Simulation summary

Nb-Al compound Nb$_{4}$Al [Fmmm], (113) slab; r2SCAN; work function 4.06 eV
Ta$_{3}$Ge$_{2}$C$_{2}$ [R$\bar{3}$m], (0001) slab; r2SCAN; work function 5.56 eV
ThGe$_{2}$ (thorium digermanide) [Cmcm], (111) slab; r2SCAN; work function 3.48 eV
Cd-Zn compound Cd$_{2}$Zn [P$\bar{3}$m1], (10$\bar{1}$0) slab; r2SCAN+rVV10; work function 4.03 eV